Computed values

r2SCAN molecular dynamics run on GaN (gallium nitride) [P6_3mc, hexagonal], recoiling Ga atom, wurtzite phase, recoil atom with 4 N bonds, 192-atom simulation cell, 0 K, recoil direction [-0.52 1 -0.48 0.13] at 41° to a bonded neighbour, trajectory missing the Ga atom 3.2 Å ahead by 0.5 Å, one trajectory, 46.9 eV recoil finished: E_pot(t = 59.12 fs) − E_pot(perfect crystal) = 31.31 eV, E_pot(t = 87.86 fs) − E_pot(perfect crystal) = 33.71 eV, E_pot(t = 128.75 fs) − E_pot(perfect crystal) = 36.38 eV, E_pot(t = 194.39 fs) − E_pot(perfect crystal) = 30.59 eV, E_pot(t = 291.94 fs) − E_pot(perfect crystal) = 29.30 eV, E_pot(t = 434.96 fs) − E_pot(perfect crystal) = 26.23 eV
HSE06 on r2SCAN geometries run on WS2 (tungsten disulfide), recoiling W atom, 2H, bonded to 6 S, 150 atoms at 0 K, r2SCAN+rVV10 lattice, kick [-1 0.52 0.48 0.11], 36° off bond, 0.9 Å impact parameter with the W atom 3.0 Å ahead, one run after a 35.7 eV kick (remark: not checked against measurements) finished: excess potential energy ΔE_pot over the pristine lattice at the trajectory's highest-energy snapshot = 28.18 eV